Relaxed structures from a DFT study of these cases:
- dicarbonyl(cyclopentadienyl)cobalt adsorbed on a full inhibitor layer of acetic acid (bound by AcOH → C2H3O2* + ½ H2; 6.7 per nm²) on bare Cu(111)
- the reaction [C2H3O2]* + CoCp(CO)2 → [C2H3O2]Co(C5H5)(CO)* + CO (CoCp(CO)2 = dicarbonyl(cyclopentadienyl)cobalt) at a full inhibitor layer of acetic acid (bound by AcOH → C2H3O2* + ½ H2; 6.7 per nm²) on bare Cu(111)
- dicarbonyl(cyclopentadienyl)cobalt adsorbed on a full inhibitor layer of acetic acid (bound by AcOH → C2H3O2* + ½ H2; 6.7 per nm²), less one molecule per cell, on bare Cu(111)
- the reaction CoCp(CO)2 → Co(C5H5)(CO)* + CO* (CoCp(CO)2 = dicarbonyl(cyclopentadienyl)cobalt) at a full inhibitor layer of acetic acid (bound by AcOH → C2H3O2* + ½ H2; 6.7 per nm²), less one molecule per cell, on bare Cu(111)
- the reaction [C2H3O2]* + CoCp(CO)2 → [C2H3O2]Co(C5H5)(CO)* + CO (CoCp(CO)2 = dicarbonyl(cyclopentadienyl)cobalt) at a full inhibitor layer of acetic acid (bound by AcOH → C2H3O2* + ½ H2; 6.7 per nm²), less one molecule per cell, on bare Cu(111)

They can include metastable forms and reference structures, such as a clean host or a free molecule. Learned potentials proposed many of the starting structures, and made any amorphous part.

A slab (C27CoCu108H35O22), relaxed in r2SCAN+rVV10 with the first 54 atoms held:
193
Lattice="13.0813 0 0 -6.5407 11.3288 0 0 0 30" pbc="T T F"
Cu 2.907 0 6
Cu 7.267 0 6
Cu 11.628 0 6
Cu 0.727 1.259 6
Cu 5.087 1.259 6
Cu 9.448 1.259 6
Cu -1.454 2.518 6
Cu 2.907 2.518 6
Cu 7.267 2.518 6
Cu 0.727 3.776 6
Cu 5.087 3.776 6
Cu 9.448 3.776 6
Cu -1.454 5.035 6
Cu 2.907 5.035 6
Cu 7.267 5.035 6
Cu -3.634 6.294 6
Cu 0.727 6.294 6
Cu 5.087 6.294 6
Cu -1.454 7.553 6
Cu 2.907 7.553 6
Cu 7.267 7.553 6
Cu -3.634 8.811 6
Cu 0.727 8.811 6
Cu 5.087 8.811 6
Cu -5.814 10.07 6
Cu -1.453 10.07 6
Cu 2.907 10.07 6
Cu 1.454 0 8.056
Cu 5.814 0 8.056
Cu 10.174 0 8.056
Cu -0.727 1.259 8.056
Cu 3.634 1.259 8.056
Cu 7.994 1.259 8.056
Cu 1.454 2.518 8.056
Cu 5.814 2.518 8.056
Cu 10.174 2.518 8.056
Cu -0.727 3.776 8.056
Cu 3.634 3.776 8.056
Cu 7.994 3.776 8.056
Cu -2.907 5.035 8.056
Cu 1.454 5.035 8.056
Cu 5.814 5.035 8.056
Cu -0.727 6.294 8.056
Cu 3.634 6.294 8.056
Cu 7.994 6.294 8.056
Cu -2.907 7.553 8.056
Cu 1.454 7.553 8.056
Cu 5.814 7.553 8.056
Cu -5.087 8.811 8.056
Cu -0.727 8.811 8.056
Cu 3.634 8.811 8.056
Cu -2.907 10.07 8.056
Cu 1.454 10.07 8.056
Cu 5.814 10.07 8.056
Cu 6.511 1.238 10.064
Cu 10.9 1.243 10.138
Cu 4.342 2.49 10.149
Cu 8.736 2.5 10.08
Cu 2.158 3.734 10.088
Cu 6.536 3.753 10.071
Cu -0.023 5.001 10.12
Cu 4.358 5.012 10.078
Cu 8.693 5.003 10.091
Cu -2.187 6.271 10.071
Cu 2.16 6.285 10.09
Cu 6.519 6.284 10.125
Cu -0.005 7.538 10.053
Cu 4.348 7.539 10.134
Cu 8.693 7.558 10.083
Cu -2.208 8.807 10.123
Cu 2.195 8.799 10.083
Cu -0.023 10.048 10.057
Cu 4.361 10.06 10.148
Cu -2.203 11.314 10.127
Cu 2.197 11.314 10.095
Cu 2.167 1.248 10.157
Cu -0.004 2.487 10.167
Cu 10.893 3.756 10.151
Cu 6.534 8.795 10.151
Cu -4.384 10.052 10.165
Cu 6.539 11.31 10.184
Cu 7.266 2.451 12.029
Cu 2.897 5.027 12.024
Cu 9.432 6.261 12.01
Cu 0.723 8.817 12.028
Cu 0.709 11.294 12.024
Cu 9.412 1.259 12.144
Cu 5.12 3.747 12.103
Cu 7.242 4.979 12.132
Cu 0.71 6.292 12.092
Cu -1.449 7.535 12.056
Cu -1.426 10.039 12.139
Cu 11.586 0 12.196
Cu 0.756 1.246 12.243
Cu 5.116 1.24 12.187
Cu 11.618 2.523 12.18
Cu 2.94 2.554 12.206
Cu 0.723 3.794 12.161
Cu 9.401 3.788 12.164
Cu -1.523 5.026 12.183
Cu 5.019 6.269 12.154
Cu 2.845 7.52 12.156
Cu 7.267 7.47 12.168
Cu -3.621 8.751 12.189
Cu 5.061 8.779 12.152
Cu 7.253 10.013 12.238
Cu 2.858 10.054 12.159
Cu -3.618 11.296 12.152
O -0.327 7.162 13.726
O 8.551 1.607 13.929
O 6.122 4.151 13.871
O 1.111 4.294 14.039
O -0.917 10.159 14.032
O 2.934 0.003 14.083
O 11.406 0.216 14.133
O 5.545 1.077 14.122
O 11.587 2.451 14.125
O 3.087 3.231 14.121
O 9.008 3.795 14.128
O 4.846 5.97 14.115
O 7.728 6.935 14.063
O 2.498 7.619 14.094
O -3.438 8.112 14.075
O 5.127 8.747 14.082
O 2.339 9.861 14.053
O 1.062 1.227 14.205
O -1.609 5.389 14.175
O 7.127 9.747 14.2
C -0.872 6.325 14.539
C 8.624 2.695 14.592
C 5.507 5.021 14.584
C 8.772 7.385 14.625
C 2.416 8.746 14.649
C -0.898 11.264 14.648
C 2.041 0.623 14.719
C 11.541 1.334 14.701
C 2.132 3.869 14.651
C 6.112 9.207 14.714
H 7.081 2.447 15.974
C 8.158 2.613 16.015
H 9.506 5.987 16.001
C -0.558 6.544 15.983
C 9.016 6.964 16.048
C 2.208 4.197 16.116
C 5.608 4.881 16.073
H 0.525 6.586 16.091
C -0.686 11.185 16.136
C 2.21 0.654 16.213
C 11.628 1.314 16.203
H 2.489 5.25 16.205
C 2.361 8.784 16.153
C 6.055 9.064 16.211
H -0.957 7.516 16.283
H 0.383 11.034 16.308
H 3.171 1.12 16.435
H 5.339 3.865 16.364
H 6.647 5.046 16.361
H 12.411 0.619 16.501
H 8.604 1.751 16.51
H -3.409 7.673 16.548
H 5.852 8.019 16.454
H 1.314 8.759 16.463
H 2.801 9.712 16.516
H -1.224 10.328 16.541
H 5.544 0.773 16.631
H 10.686 0.937 16.608
H -1.239 2.306 16.595
H 8.368 3.526 16.564
H 2.947 3.586 16.627
H 1.224 4.072 16.571
H 4.965 5.603 16.572
H -0.962 5.749 16.601
H 8.079 6.857 16.59
H 2.871 7.921 16.579
H 5.219 9.655 16.586
H -4.291 10.958 16.586
H 1.416 1.207 16.705
H 6.979 9.392 16.682
H 10.511 4.166 17.132
C 10.562 4.236 18.208
H -2.323 6.425 18.583
H 10.543 2.106 18.863
C -2.384 5.422 18.977
O 1.329 6.164 18.981
C 10.583 3.152 19.124
C 0.495 5.385 19.129
O 1.118 2.045 19.326
C 0.368 2.918 19.328
Co -0.749 4.219 19.317
C -2.346 5.073 20.373
C 10.665 3.673 20.464
H -2.247 5.767 21.193
H 10.701 3.085 21.367

A slab (C27CoCu108H35O22), relaxed in r2SCAN+rVV10 with the first 54 atoms held:
193
Lattice="13.0813 0 0 -6.5407 11.3288 0 0 0 30" pbc="T T F"
Cu 2.907 0 6
Cu 7.267 0 6
Cu 11.628 0 6
Cu 0.727 1.259 6
Cu 5.087 1.259 6
Cu 9.448 1.259 6
Cu -1.454 2.518 6
Cu 2.907 2.518 6
Cu 7.267 2.518 6
Cu 0.727 3.776 6
Cu 5.087 3.776 6
Cu 9.448 3.776 6
Cu -1.454 5.035 6
Cu 2.907 5.035 6
Cu 7.267 5.035 6
Cu -3.634 6.294 6
Cu 0.727 6.294 6
Cu 5.087 6.294 6
Cu -1.454 7.553 6
Cu 2.907 7.553 6
Cu 7.267 7.553 6
Cu -3.634 8.811 6
Cu 0.727 8.811 6
Cu 5.087 8.811 6
Cu -5.814 10.07 6
Cu -1.453 10.07 6
Cu 2.907 10.07 6
Cu 1.454 0 8.056
Cu 5.814 0 8.056
Cu 10.174 0 8.056
Cu -0.727 1.259 8.056
Cu 3.634 1.259 8.056
Cu 7.994 1.259 8.056
Cu 1.454 2.518 8.056
Cu 5.814 2.518 8.056
Cu 10.174 2.518 8.056
Cu -0.727 3.776 8.056
Cu 3.634 3.776 8.056
Cu 7.994 3.776 8.056
Cu -2.907 5.035 8.056
Cu 1.454 5.035 8.056
Cu 5.814 5.035 8.056
Cu -0.727 6.294 8.056
Cu 3.634 6.294 8.056
Cu 7.994 6.294 8.056
Cu -2.907 7.553 8.056
Cu 1.454 7.553 8.056
Cu 5.814 7.553 8.056
Cu -5.087 8.811 8.056
Cu -0.727 8.811 8.056
Cu 3.634 8.811 8.056
Cu -2.907 10.07 8.056
Cu 1.454 10.07 8.056
Cu 5.814 10.07 8.056
Cu 6.516 1.246 10.062
Cu 10.906 1.245 10.128
Cu 4.348 2.49 10.143
Cu 8.739 2.512 10.08
Cu 2.172 3.731 10.087
Cu 6.537 3.755 10.077
Cu -0.018 5.008 10.109
Cu 4.345 5.014 10.099
Cu 8.694 5.005 10.094
Cu -2.178 6.275 10.072
Cu 2.164 6.28 10.088
Cu 6.518 6.284 10.124
Cu 4.35 7.539 10.131
Cu 0.002 7.56 10.062
Cu 8.694 7.558 10.085
Cu -2.213 8.81 10.122
Cu 2.191 8.794 10.082
Cu -0.021 10.051 10.067
Cu 4.369 10.063 10.136
Cu -2.204 11.315 10.126
Cu 2.194 11.319 10.078
Cu 2.172 1.245 10.155
Cu -0.001 2.487 10.151
Cu 10.896 3.765 10.155
Cu 6.536 8.792 10.151
Cu -4.384 10.051 10.169
Cu 6.541 11.309 10.183
Cu 7.282 2.458 12.042
Cu 9.447 6.259 12.006
Cu 0.713 11.314 12.015
Cu 9.436 1.265 12.115
Cu 5.123 3.741 12.104
Cu 0.723 3.764 12.123
Cu 2.872 5.016 12.064
Cu 7.25 4.982 12.133
Cu 0.692 6.32 12.067
Cu -1.456 7.545 12.055
Cu 2.857 7.506 12.14
Cu 0.745 8.848 12.079
Cu 5.056 8.778 12.148
Cu -1.431 10.041 12.138
Cu 2.888 10.065 12.109
Cu 11.587 0.002 12.205
Cu 0.758 1.247 12.234
Cu 5.126 1.233 12.174
Cu -1.452 2.526 12.165
Cu 2.968 2.518 12.206
Cu 9.422 3.804 12.184
Cu -1.49 5.029 12.199
Cu 5.02 6.261 12.156
Cu 7.266 7.465 12.17
Cu -3.63 8.745 12.201
Cu 7.243 10.01 12.238
Cu -3.624 11.287 12.158
O -0.309 7.217 13.716
O 8.443 1.655 13.843
O 1.58 4.579 13.807
O 6.16 4.159 13.871
O 1.988 9.721 13.878
O 5.517 1.057 14.105
O 11.613 2.467 14.11
O 4.85 5.952 14.12
O 7.678 6.935 14.079
O 2.534 7.561 14.112
O -3.454 8.053 14.078
O 5.072 8.777 14.084
O -1.043 10.136 14.055
O -3.657 11.32 14.092
O 11.331 0.241 14.156
O 1.019 1.227 14.205
O 3.16 3.049 14.206
O 9.048 3.785 14.181
O -1.452 5.362 14.208
O 7.09 9.741 14.2
C -0.803 6.369 14.549
C 8.594 2.692 14.581
C 2.332 3.9 14.597
C 5.523 5.011 14.587
C 8.748 7.335 14.628
C 2.297 8.695 14.58
C 1.977 0.591 14.725
C 11.528 1.36 14.703
C 6.074 9.204 14.714
C -1.002 11.248 14.652
H 7.035 2.476 15.949
H 9.503 5.88 15.934
C 8.124 2.531 15.996
C -0.534 6.668 15.987
C 9.019 6.857 16.029
C 2.172 4.206 16.055
C 5.591 4.84 16.076
H 0.546 6.722 16.125
C 2.336 8.906 16.066
C 2.099 0.565 16.223
C 11.619 1.388 16.205
H 2.421 5.258 16.211
H -0.944 7.653 16.22
C 6.047 9.008 16.206
C -0.866 11.198 16.15
H 5.252 3.836 16.336
H 1.123 4.073 16.329
H 2.847 9.848 16.27
H 8.473 1.582 16.402
H 6.63 4.932 16.392
H 5.939 7.94 16.403
H 1.313 8.993 16.436
H 0.19 11.045 16.387
H 2.943 1.199 16.502
H -0.853 2.231 16.528
H -3.393 7.543 16.545
H -1.433 10.356 16.546
H -4.212 10.879 16.546
H 12.026 0.451 16.581
H 5.346 0.801 16.605
H 10.612 1.513 16.609
H 8.429 3.363 16.627
H 4.978 5.586 16.576
H -0.949 5.904 16.637
H 8.092 6.732 16.585
H 2.834 8.078 16.566
H 5.168 9.503 16.62
H 1.203 0.934 16.713
H 2.803 3.574 16.674
H 6.95 9.389 16.678
H 10.667 4.076 17.163
C -2.337 4.16 18.237
H -2.321 6.361 18.59
H 10.937 2.042 18.912
O 1.375 6.402 18.9
C -2.281 5.36 18.993
C 0.603 5.565 19.069
O 1.515 2.309 19.22
C 10.891 3.091 19.161
C 0.687 3.108 19.253
Co -0.538 4.305 19.286
C -2.166 5.03 20.389
C 10.97 3.631 20.493
H -2.099 5.738 21.2
H 11.088 3.058 21.399

A slab (C27CoCu108H35O22), relaxed in r2SCAN+rVV10 with the first 54 atoms held:
193
Lattice="13.0813 0 0 -6.5407 11.3288 0 0 0 30" pbc="T T F"
Cu 2.907 0 6
Cu 7.267 0 6
Cu 11.628 0 6
Cu 0.727 1.259 6
Cu 5.087 1.259 6
Cu 9.448 1.259 6
Cu -1.454 2.518 6
Cu 2.907 2.518 6
Cu 7.267 2.518 6
Cu 0.727 3.776 6
Cu 5.087 3.776 6
Cu 9.448 3.776 6
Cu -1.454 5.035 6
Cu 2.907 5.035 6
Cu 7.267 5.035 6
Cu -3.634 6.294 6
Cu 0.727 6.294 6
Cu 5.087 6.294 6
Cu -1.454 7.553 6
Cu 2.907 7.553 6
Cu 7.267 7.553 6
Cu -3.634 8.811 6
Cu 0.727 8.811 6
Cu 5.087 8.811 6
Cu -5.814 10.07 6
Cu -1.453 10.07 6
Cu 2.907 10.07 6
Cu 1.454 0 8.056
Cu 5.814 0 8.056
Cu 10.174 0 8.056
Cu -0.727 1.259 8.056
Cu 3.634 1.259 8.056
Cu 7.994 1.259 8.056
Cu 1.454 2.518 8.056
Cu 5.814 2.518 8.056
Cu 10.174 2.518 8.056
Cu -0.727 3.776 8.056
Cu 3.634 3.776 8.056
Cu 7.994 3.776 8.056
Cu -2.907 5.035 8.056
Cu 1.454 5.035 8.056
Cu 5.814 5.035 8.056
Cu -0.727 6.294 8.056
Cu 3.634 6.294 8.056
Cu 7.994 6.294 8.056
Cu -2.907 7.553 8.056
Cu 1.454 7.553 8.056
Cu 5.814 7.553 8.056
Cu -5.087 8.811 8.056
Cu -0.727 8.811 8.056
Cu 3.634 8.811 8.056
Cu -2.907 10.07 8.056
Cu 1.454 10.07 8.056
Cu 5.814 10.07 8.056
Cu 2.163 6.259 10.04
Cu 8.685 0.001 10.097
Cu 6.525 1.218 10.057
Cu 10.889 1.24 10.135
Cu 4.337 2.489 10.112
Cu 8.733 2.499 10.075
Cu 2.154 3.723 10.091
Cu 6.553 3.73 10.08
Cu 10.9 3.767 10.125
Cu -0.005 5.021 10.131
Cu 4.366 5.003 10.064
Cu 8.709 5.019 10.081
Cu -2.164 6.311 10.083
Cu 6.527 6.268 10.098
Cu 4.368 7.533 10.078
Cu -0.012 7.563 10.142
Cu 8.709 7.569 10.084
Cu 2.149 8.812 10.065
Cu 6.53 8.795 10.128
Cu 4.37 10.072 10.1
Cu -2.207 11.287 10.119
Cu 2.166 1.236 10.16
Cu -0.01 2.49 10.158
Cu -2.193 8.813 10.214
Cu -4.387 10.044 10.178
Cu -0.013 10.075 10.169
Cu 6.529 11.312 10.183
Cu 5.1 1.21 12.04
Cu 7.267 2.387 12.03
Cu 2.92 4.995 12.003
Cu -3.624 6.285 12.005
Cu 2.888 7.527 11.987
Cu 2.876 10.061 12.025
Cu 9.396 1.216 12.118
Cu 5.132 3.729 12.072
Cu 9.414 3.797 12.113
Cu 7.25 4.982 12.117
Cu -1.473 5.085 12.12
Cu 0.758 6.304 12.117
Cu 5.02 6.264 12.119
Cu 7.24 7.48 12.101
Cu 5.008 8.78 12.113
Cu 0.728 1.235 12.224
Cu 2.924 2.537 12.198
Cu 11.6 2.525 12.157
Cu 0.716 3.79 12.167
Cu -1.399 7.576 12.247
Cu 0.76 8.86 12.175
Cu 7.196 10.002 12.22
Cu -3.636 11.277 12.174
Cu 5.006 11.324 12.225
Cu -3.643 8.745 12.266
Cu -1.405 10.062 12.252
O 8.252 1.689 13.775
O 1.913 6.68 13.844
O 5.362 1.279 13.932
O 6.049 4.122 13.876
O -1.752 5.324 14.046
O 7.502 6.843 13.965
O 11.462 2.447 14.089
O 3.006 3.129 14.131
O 8.947 3.801 14.06
O 0.944 4.03 14.109
O 4.753 5.926 14.088
O 4.935 8.733 14.058
O -3.731 11.273 14.126
O 11.208 0.22 14.192
O 0.902 1.113 14.195
O -3.708 8.063 14.175
O 1.322 8.798 14.226
O 6.956 9.689 14.172
O -1.011 10.424 14.333
O -1.019 7.387 14.424
C 8.481 2.727 14.498
C 1.951 7.726 14.547
C 5.401 4.972 14.569
C 8.524 7.246 14.606
C 5.351 0.309 14.712
C 1.82 0.439 14.73
C 11.334 1.362 14.712
C 1.995 3.652 14.684
C 5.946 9.146 14.687
C -1.271 6.191 14.801
Cu -0.279 8.953 15.521
H 3.649 7.07 15.564
H 9.016 5.58 15.769
C 2.779 7.68 15.791
C 8.116 2.621 15.945
H 7.028 2.594 15.99
C 8.714 6.614 15.958
C 5.432 4.792 16.061
H 3.078 8.678 16.092
C 1.749 0.226 16.219
C 5.103 0.646 16.156
C 11.338 1.472 16.216
H 4.632 1.626 16.183
C 2.059 3.876 16.176
C -0.968 5.767 16.211
C 5.941 8.957 16.183
H 5.1 3.783 16.301
H -1.102 4.691 16.287
H 2.247 4.94 16.344
H 8.491 1.69 16.359
H 6.461 4.892 16.405
H 5.562 7.965 16.425
H 0.712 0.128 16.526
H -0.706 1.605 16.527
H 10.789 2.361 16.524
H 8.484 3.476 16.507
H 0.059 6.039 16.452
H 7.767 6.602 16.496
H -3.616 7.132 16.538
H -4.235 10.662 16.493
O 1.76 10.771 16.466
H 2.862 3.304 16.633
H 1.101 3.623 16.629
H 4.801 5.52 16.564
H 2.193 7.219 16.589
H 6.938 9.093 16.596
H 5.265 9.695 16.623
H -2.09 11.246 16.621
H 10.923 0.583 16.686
H 6.039 0.686 16.713
H 2.18 1.089 16.732
C 0.982 9.997 16.844
H -1.62 6.283 16.915
O -2.627 8.966 17.116
C -1.461 8.96 17.145
Co 0.114 8.928 17.912
H 1.207 6.323 18.567
H 2.742 8.519 18.858
C 0.898 7.271 18.979
C 1.705 8.424 19.143
H -1.273 6.962 19.383
C -0.409 7.608 19.416
C 0.906 9.462 19.739
C -0.398 8.957 19.912
H 1.246 10.458 19.977
H -1.247 9.493 20.305

A slab (C27CoCu108H35O22), relaxed in r2SCAN+rVV10 with the first 54 atoms held:
193
Lattice="13.0813 0 0 -6.5407 11.3288 0 0 0 30" pbc="T T F"
Cu 2.907 0 6
Cu 7.267 0 6
Cu 11.628 0 6
Cu 0.727 1.259 6
Cu 5.087 1.259 6
Cu 9.448 1.259 6
Cu -1.454 2.518 6
Cu 2.907 2.518 6
Cu 7.267 2.518 6
Cu 0.727 3.776 6
Cu 5.087 3.776 6
Cu 9.448 3.776 6
Cu -1.454 5.035 6
Cu 2.907 5.035 6
Cu 7.267 5.035 6
Cu -3.634 6.294 6
Cu 0.727 6.294 6
Cu 5.087 6.294 6
Cu -1.454 7.553 6
Cu 2.907 7.553 6
Cu 7.267 7.553 6
Cu -3.634 8.811 6
Cu 0.727 8.811 6
Cu 5.087 8.811 6
Cu -5.814 10.07 6
Cu -1.453 10.07 6
Cu 2.907 10.07 6
Cu 1.454 0 8.056
Cu 5.814 0 8.056
Cu 10.174 0 8.056
Cu -0.727 1.259 8.056
Cu 3.634 1.259 8.056
Cu 7.994 1.259 8.056
Cu 1.454 2.518 8.056
Cu 5.814 2.518 8.056
Cu 10.174 2.518 8.056
Cu -0.727 3.776 8.056
Cu 3.634 3.776 8.056
Cu 7.994 3.776 8.056
Cu -2.907 5.035 8.056
Cu 1.454 5.035 8.056
Cu 5.814 5.035 8.056
Cu -0.727 6.294 8.056
Cu 3.634 6.294 8.056
Cu 7.994 6.294 8.056
Cu -2.907 7.553 8.056
Cu 1.454 7.553 8.056
Cu 5.814 7.553 8.056
Cu -5.087 8.811 8.056
Cu -0.727 8.811 8.056
Cu 3.634 8.811 8.056
Cu -2.907 10.07 8.056
Cu 1.454 10.07 8.056
Cu 5.814 10.07 8.056
Cu 6.519 1.215 10.084
Cu 10.886 1.24 10.105
Cu 0.003 2.497 10.146
Cu 4.352 2.488 10.139
Cu 8.723 2.498 10.075
Cu 2.166 3.732 10.083
Cu 6.547 3.729 10.083
Cu 10.896 3.765 10.137
Cu -0.013 5.018 10.121
Cu 4.373 5.013 10.077
Cu 8.7 5.003 10.091
Cu -2.173 6.287 10.073
Cu 2.157 6.285 10.078
Cu 6.527 6.281 10.127
Cu 4.354 7.535 10.135
Cu 0.006 7.578 10.085
Cu 8.7 7.56 10.089
Cu -2.202 8.812 10.126
Cu 2.181 8.798 10.079
Cu -0.015 10.078 10.089
Cu 4.353 10.063 10.117
Cu -2.207 11.313 10.121
Cu 2.148 11.309 10.092
Cu 2.178 1.247 10.153
Cu 6.534 8.79 10.159
Cu -4.383 10.052 10.18
Cu 6.549 11.311 10.156
Cu 7.263 2.398 12.045
Cu 2.906 5.029 12.002
Cu 9.444 6.254 12.011
Cu 5.104 1.234 12.139
Cu 9.409 1.214 12.07
Cu -1.448 2.533 12.134
Cu 5.126 3.75 12.096
Cu 7.266 4.972 12.116
Cu 0.71 6.314 12.101
Cu 2.86 7.493 12.127
Cu -1.432 7.55 12.077
Cu 5.045 8.799 12.15
Cu 0.737 8.909 12.077
Cu -1.438 10.057 12.107
Cu 2.897 10.071 12.084
Cu 5.055 11.311 12.143
Cu 0.754 1.26 12.201
Cu 2.94 2.557 12.197
Cu 0.729 3.803 12.163
Cu 9.424 3.767 12.158
Cu -1.51 5.019 12.176
Cu 5.034 6.28 12.174
Cu 7.272 7.473 12.18
Cu -3.628 8.749 12.2
Cu 7.23 10.024 12.246
Cu -3.635 11.304 12.182
O 8.237 1.573 13.711
O 1.809 9.653 13.743
O 11.32 1.341 13.764
O 6.245 4.195 13.824
O -0.332 7.152 13.79
O -1.068 10.17 13.998
O 2.819 0.024 14.135
O 5.438 1.089 14.054
O 3.118 3.194 14.122
O 1.164 4.3 14.062
O 7.708 6.995 14.098
O 2.512 7.555 14.11
O -3.456 8.166 14.105
O 4.921 8.99 14.095
O 0.941 1.242 14.173
O 9.154 3.57 14.158
O -1.618 5.367 14.174
O 4.961 5.994 14.173
O 7.007 9.786 14.23
C 8.582 2.515 14.51
C 2.178 8.687 14.509
C 2.212 3.895 14.648
C 5.651 5.042 14.586
C -0.899 6.308 14.571
C -1.064 11.28 14.594
C 1.873 0.596 14.73
C 8.759 7.433 14.654
C 5.968 9.286 14.731
C 11.481 1.395 15.019
H -0.565 3.258 14.99
O 11.247 0.364 15.725
C -1.206 2.686 15.654
H 10.977 3.286 15.823
H 7.176 2.167 16.036
C 8.257 2.286 15.957
H 2.692 5.389 16.047
H 9.471 5.991 16.014
C -0.647 6.51 16.035
C 2.165 8.988 15.978
C 2.389 4.338 16.076
C 5.829 4.827 16.06
C 9.017 6.986 16.069
H 2.657 9.953 16.129
C -0.993 11.228 16.1
C 1.861 0.537 16.235
H 0.432 6.478 16.197
C 5.973 8.937 16.196
H 8.717 1.347 16.28
H 5.512 3.814 16.308
H 6.892 4.909 16.291
H -0.992 7.508 16.312
H 5.994 7.847 16.262
H 1.127 9.078 16.306
H 0.056 11.163 16.398
H 5.112 0.799 16.534
H 2.669 8.202 16.539
H -1.512 10.34 16.459
H 0.834 0.488 16.598
H 2.316 1.45 16.627
H -0.706 2.501 16.606
H 8.599 3.11 16.58
H 3.158 3.757 16.578
H 1.443 4.267 16.612
H 5.26 5.553 16.635
H -1.144 5.753 16.637
H 8.086 6.905 16.625
H -3.376 7.662 16.571
H -4.108 11.009 16.584
H 5.043 9.277 16.656
H 6.836 9.359 16.708
Cu 10.953 0.352 17.544
H 3.423 10.091 18.524
O 10.261 4.07 18.6
C 10.503 3.028 19.023
H 8.243 0.741 19.22
O 0.699 2.159 19.236
C 3.601 10.874 19.271
C -0.39 1.84 19.422
Co 11.005 1.477 19.623
C 9.131 0.452 19.76
H 5.497 10.21 20.274
C 4.594 10.799 20.318
C 9.52 0.933 21.036
C 10.757 0.329 21.38
H 8.974 1.648 21.63
H 11.315 0.494 22.288
